PBEsol predicts that a (11-20)-oriented surface of ordered AlP<sub>0.5</sub>As<sub>0.25</sub>Sb<sub>0.25</sub> (space group P3m1) (6.0 Å slab) has an ionization energy of 5.20 eV.
PBEsol gives Mo<sub>4</sub>Co<sub>2</sub>NbTa<sub>2</sub> (space group C2/m) a cell volume per atom of 15.0 Å³/atom.
WC predicts that a (010)-oriented surface of Rh<sub>5</sub>Si<sub>3</sub> (space group Pbam) (5.1 Å slab) (remark: doubtful: it includes the strain energy of another functional's geometry) has a surface formation energy of 2.22 J m-2.
rMS-RPBEl gives a neutral Pt-on-Ag antisite (PtAg) (site 5 of 7) in Ag<sub>14</sub>PdPt (space group Amm2) (calculated in a cell of 32 atoms) a density of states within about 0.4 eV of the Fermi energy of 0.353 states/eV per atom.